Simulation summary

Y3Cu2Zn4 (C2/m), (001) surface, 15.1 Å film
functional: PBEsol
density of states within about 0.2 eV of the Fermi level: 0.881 states/eV per atom

cubic ScHfIrPd (F4̄3m, cubic), (110) surface plane, slab thickness = 9.2 Å
functional: HISS+SOC
remark: doubtful
density of states within about 0.2 eV of the Fermi level: 0.424 states/eV per atom

MgAg8In2 (C2/m), (100) surface, 13.9 Å film
functional: PBEsol
remark: doubtful
density of states within about 0.2 eV of the Fermi level: 0.306 states/eV per atom

orthorhombic ScNiSi₃ (Cmmm, orthorhombic), (100) surface plane, slab thickness = 3.8 Å
functional: HSE06
density of states within about 0.2 eV of the Fermi level: 0.451 states/eV per atom